PBEsol gives Bi2Ta3S6 [P63/mcm, #193] (DFT-r2SCAN optimised crystal structure) a (ρ₀λ)_a, constant mean free path of 31.2 ×10⁻¹⁶ Ω m², a c-axis ρ₀λ figure of merit in the constant-mean-free-path approximation of 51.4 ×10⁻¹⁶ Ω m² and a ρλ (constant λ, from direction-averaged σ) of 35.9 ×10⁻¹⁶ Ω m². LAK predicts that YNiAl2 [Cmcm, #63] (r2SCAN-optimized geometry with lattice parameters a < c < b) has a (ρ₀λ)_a, constant mean free path of 12.2 ×10⁻¹⁶ Ω m², a resistivity–mean free path product for transport along b, constant-λ approximation of 19.8 ×10⁻¹⁶ Ω m², a c-axis ρ₀λ figure of merit in the constant-mean-free-path approximation of 26.9 ×10⁻¹⁶ Ω m² and a ρλ (constant λ, from direction-averaged σ) of 17.7 ×10⁻¹⁶ Ω m². r²SCAN predicts that HfPtAl [P-62c, #190] (DFT-r2SCAN optimised crystal structure) has a (ρ₀λ)_a, constant mean free path of 50.7 ×10⁻¹⁶ Ω m², a c-axis ρ₀λ figure of merit in the constant-mean-free-path approximation of 15.1 ×10⁻¹⁶ Ω m² and a ρλ (constant λ, from direction-averaged σ) of 28.4 ×10⁻¹⁶ Ω m². r2SCAN + SOC predicts that Mo3CoB3 [Cmcm] (r2SCAN structure, axes a < b < c) has a (ρ₀λ)_a, constant mean free path of 15.1 ×10⁻¹⁶ Ω m², a resistivity–mean free path product for transport along b, constant-λ approximation of 22.5 ×10⁻¹⁶ Ω m², a c-axis ρ₀λ figure of merit in the constant-mean-free-path approximation of 14.2 ×10⁻¹⁶ Ω m² and a ρλ (constant λ, from direction-averaged σ) of 16.5 ×10⁻¹⁶ Ω m². PBEsol gives LaRu2P2 [I4/mmm, #139] (DFT-r2SCAN optimised crystal structure) a (ρ₀λ)_a, constant mean free path of 18.2 ×10⁻¹⁶ Ω m², a c-axis ρ₀λ figure of merit in the constant-mean-free-path approximation of 8.75 ×10⁻¹⁶ Ω m² and a ρλ (constant λ, from direction-averaged σ) of 13.4 ×10⁻¹⁶ Ω m². PBEsol predicts that Mg2Cu [Fddd, #70] (relaxed using the r2SCAN functional, a the shortest axis and c the longest) has a (ρ₀λ)_a, constant mean free path of 11.5 ×10⁻¹⁶ Ω m², a resistivity–mean free path product for transport along b, constant-λ approximation of 12.9 ×10⁻¹⁶ Ω m², a c-axis ρ₀λ figure of merit in the constant-mean-free-path approximation of 15.9 ×10⁻¹⁶ Ω m² and a ρλ (constant λ, from direction-averaged σ) of 13.2 ×10⁻¹⁶ Ω m². LAK gives LuNiAl4 [Cmcm, #63] (r2SCAN-optimized geometry with lattice parameters a < c < b) a (ρ₀λ)_a, constant mean free path of 11.8 ×10⁻¹⁶ Ω m², a resistivity–mean free path product for transport along b, constant-λ approximation of 37.7 ×10⁻¹⁶ Ω m², a c-axis ρ₀λ figure of merit in the constant-mean-free-path approximation of 13.7 ×10⁻¹⁶ Ω m² and a ρλ (constant λ, from direction-averaged σ) of 16.3 ×10⁻¹⁶ Ω m². HSE06 predicts that fcc thallium (DFT-r2SCAN optimised crystal structure) (remark: the lattice has imaginary phonons at 295 K in one or more functionals) has a ρ₀ × λ, isotropic constant electron mean free path of 8.14 ×10⁻¹⁶ Ω m².